Simulation summary

Within LAK, Hf3ZrO8 [Immm] is found to have a CBM effective mass of 0.90 m₀.

Within PBE+D3(BJ), Ba2H3NO6 [P-62m] is found to have a CBM effective mass of 3.76 m₀.